{"compound": "RbGaO2", "space_group": "I-42d", "system": "Zn on Ga's site", "method": "r2SCAN, against HSE06's band edges", "acceptor ionization energy [eV]": 1.91, "ionisation energy of the defect's deepest level with respect to the closer band edge [eV]": 1.91}
{"compound": "CuZn3AlSe2S3", "space_group": "C222", "system": "As incorporated on the Se sublattice (AsSe)", "method": "r2SCAN, against HSE06's band edges", "remark": "with a trapped carrier that spread in a larger cell", "acceptor ionization energy [eV]": 0.26, "ionisation energy of the defect's deepest level with respect to the closer band edge [eV]": 0.26}
{"compound": "MgInSnAs3", "space_group": "Imm2", "system": "Ge incorporated on the As sublattice (GeAs)", "method": "r2SCAN+rVV10, against HSE06's band edges", "acceptor ionization energy [eV]": 0.06, "ionisation energy of the defect's deepest level with respect to the closer band edge [eV]": 0.06}
{"compound": "Al3SbBr6", "space_group": "P6_3", "system": "Zn incorporated on the Al sublattice (ZnAl)", "method": "r2SCAN+rVV10, against HSE06's band edges", "acceptor ionization energy [eV]": 0.99, "ionisation energy of the defect's deepest level with respect to the closer band edge [eV]": 0.99, "defect PL peak position [eV]": 1.65, "classical capture barrier height in the configuration coordinate diagram [eV]": 1.42}
{"compound": "GaB4As5", "space_group": "I-4", "system": "Be incorporated on the B sublattice (BeB)", "method": "a hydrogen-like model (on r2SCAN+rVV10's band mass)", "remark": "a hydrogen-like estimate", "acceptor ionization energy [eV]": 0.05, "ionisation energy of the defect's deepest level with respect to the closer band edge [eV]": 0.05}
{"compound": "AlIrI2Br4", "space_group": "P-1", "system": "Be incorporated on the Al sublattice (BeAl)", "method": "r2SCAN+rVV10, against HSE06's band edges", "acceptor ionization energy [eV]": 1.28, "ionisation energy of the defect's deepest level with respect to the closer band edge [eV]": 1.28}
{"compound": "Mg4TeSe3", "space_group": "I-42m", "system": "Li on Mg's site", "method": "r2SCAN+rVV10, against HSE06's band edges", "acceptor ionization energy [eV]": 1.27, "ionisation energy of the defect's deepest level with respect to the closer band edge [eV]": 1.27, "peak position of the acceptor luminescence band [eV]": 1.41, "classical capture barrier height in the configuration coordinate diagram [eV]": 0.78}
{"compound": "Ta4Co5Sb5", "space_group": "I-4", "system": "Fe on Co's site", "method": "r2SCAN, against HSE06's band edges", "acceptor ionization energy [eV]": 0.83, "ionisation energy of the defect's deepest level with respect to the closer band edge [eV]": 0.69, "peak position of the acceptor luminescence band [eV]": 0.60, "classical capture barrier height in the configuration coordinate diagram [eV]": 0.40}
{"compound": "GeSi11C12", "space_group": "P31m", "system": "B on C's site", "method": "r2SCAN+rVV10, against HSE06's band edges", "acceptor ionization energy [eV]": 0.61, "ionisation energy of the defect's deepest level with respect to the closer band edge [eV]": 0.61}
{"compound": "AgAsO2F2", "space_group": "Cmmm", "system": "Ge incorporated on the As sublattice (GeAs)", "method": "a hydrogen-like model (on r2SCAN's band mass)", "remark": "a hydrogen-like estimate", "acceptor ionization energy [eV]": 0.16, "ionisation energy of the defect's deepest level with respect to the closer band edge [eV]": 0.16}
{"compound": "La2HfO5", "space_group": "Pnma", "system": "O vacancy (VO)", "method": "r2SCAN, against HSE06's band edges", "acceptor ionization energy [eV]": 4.76}
{"compound": "indium antimonate", "space_group": "I4_1md", "system": "Zn incorporated on the In sublattice (ZnIn)", "method": "r2SCAN+rVV10, against HSE06's band edges", "acceptor ionization energy [eV]": 1.19, "ionisation energy of the defect's deepest level with respect to the closer band edge [eV]": 1.08}
{"compound": "Be4BPS4", "space_group": "R3m", "system": "Li incorporated on the Be sublattice (LiBe)", "method": "r2SCAN, against HSE06's band edges", "acceptor ionization energy [eV]": 0.15, "ionisation energy of the defect's deepest level with respect to the closer band edge [eV]": 0.15}
{"compound": "calcite-type scandium borate", "space_group": "R-3c", "system": "Be incorporated on the B sublattice (BeB)", "method": "r2SCAN, against HSE06's band edges", "acceptor ionization energy [eV]": 1.42, "ionisation energy of the defect's deepest level with respect to the closer band edge [eV]": 1.42}
{"compound": "silicon disulfide", "space_group": "I-42d", "system": "B incorporated on the Si sublattice (BSi)", "method": "r2SCAN, against HSE06's band edges", "acceptor ionization energy [eV]": 2.51, "ionisation energy of the defect's deepest level with respect to the closer band edge [eV]": 2.23}
{"compound": "LiZn2InTe4", "space_group": "Pmn2_1", "system": "Na incorporated on the Zn sublattice (NaZn)", "method": "r2SCAN, against HSE06's band edges", "acceptor ionization energy [eV]": 0.23, "ionisation energy of the defect's deepest level with respect to the closer band edge [eV]": 0.23}